{"formula": "amorphous SiO2 slab bearing 4.1 OH per square nanometer of surface", "case": "band of the O-H stretch of weakly hydrogen-bonded OH bonded to Si (one mode per cell) at the reacting site after the step O-H* + O-Hf(NEtMe)3* → (O)2Hf(NEtMe)2* + HNEtMe (earlier: Hf(NEtMe)4 binds at O-H and loses NEtMe as HNEtMe), 1.5 nm² cell", "xc": "rev-vdW-DF2", "remark": "not checked against measurements; one small patch, and a learned potential made the glass; the product may have lower forms", "infrared intensity per cell for polarization perpendicular to the surface [km/mol]": 0.9}